Computed values

We ran r²SCAN on Cs2AgF (R-3m) and found that its theoretical energy gap is 1.2 eV. We ran HSE06 on Rb2PoCl6 (P42/m) and found that its theoretical energy gap is 4.6 eV.